{"compound": "one Ru interstitial in phosphorus-doped silica glass with one P per eight Si", "system": "charge state 0, averaged over cells", "method": "DD-PBE0 on r2SCAN geometries", "remark": "not checked against measurements; the glass is a bond-switching model", "barrier to migrate 10 Å from its lowest site [eV]": 1.82}
{"compound": "the reactant complex of the gas-phase oxidative addition CoCp(CO) + SiH2Cl2 → Co(SiH2Cl)CpCl(CO)", "system": "triplet", "method": "r2SCAN-D4//ωB97X-D3(BJ) (ωB97X-V for some structures)", "remark": "not checked against measurements", "enthalpy at 298 K relative to the separated reactants [kJ/mol]": -12.9}
{"compound": "gas-phase reaction MoOF4 + C6H5OH → MoO(OC6H5)F3 + HF", "system": "second reactant: a molecular model of a phenolic hydroxyl; surface modeled: an oxidised carbon mask, or a resist", "method": "PBE0-D3(BJ)//ωB97X-D3(BJ)", "remark": "not checked against measurements", "reaction enthalpy at 298 K [kJ/mol]": -4.3}
{"compound": "the reaction Rh(cod)Cp(g) + 1/9 (CH3)3CNH2(g) → Rh(s) + 5/6 cod(g) + 7/6 CpH(g) + 5/18 CH3CCH(g) + 1/9 HCN(g)", "system": "cod: 1,5-cyclooctadiene", "method": "rev-vdW-DF2", "remark": "this method missed its lab check, putting depositions too far uphill", "electronic reaction energy [eV]": 1.30, "reaction free energy with each gas at 1 bar (200 °C) [eV]": 0.04, "reaction free energy with each gas at 1 bar (300 °C) [eV]": -0.21, "reaction free energy with each gas at 1 bar (400 °C) [eV]": -0.45}
{"compound": "the gas-phase dissociative ionization e⁻ + Nb(OMe)2 → Nb(OMe)⁺ + OCH3 + 2 e⁻", "method": "ωB97M-V//ωB97X-D3(BJ)", "remark": "not checked against measurements", "thermochemical threshold energy at 0 K [eV]": 11.19}
{"compound": "amorphous InGaZnO_x (In/Ga/Zn molar ratio 2/2/1)", "system": "Ga atom (bonded to 4 O; 4.00 Å from the defect) at interstitial H (charge +1; as a hydroxyl; nearest metals Ga at 2.3 Å, Ga at 2.5 Å, Zn at 2.6 Å, In at 2.7 Å and Zn at 3.2 Å)", "method": "HSE06 on r2SCAN geometries", "remark": "such values missed their lab check; a learned potential made the glass", "quadrupole coupling C_Q of ⁷¹Ga [MHz]": -11.4}
{"compound": "monoclinic O2Zr", "space_group": "No. 14", "system": "chromium atom occupying a zirconium lattice site (CrZr)", "method": "HSE", "distance from the Cr atom to its nearest neighbour, O (charge -1) [Å]": 1.92, "displacement of the Cr atom from the lattice site (charge -1) [Å]": 0.27, "distance from the Cr atom to its nearest neighbour, O (charge -2) [Å]": 1.98, "displacement of the Cr atom from the lattice site (charge -2) [Å]": 0.50}
{"compound": "GaAs (F-43m) with Se on 3.12% of the As sites (6.9×10²⁰ cm⁻³)", "system": "periodic array of neutral dopants, at the undoped r2SCAN lattice, no spin-orbit coupling", "method": "LAK on r2SCAN geometries", "remark": "the same calculation in HSE06 missed its lab check; the sampled k-points may miss some valleys", "Fermi level above the valence band edge [eV]": 1.975, "rise of the absorption edge [eV]": 0.612, "optical effective mass of the electrons [m_e]": 0.219, "unscreened plasma energy [eV]": 2.08}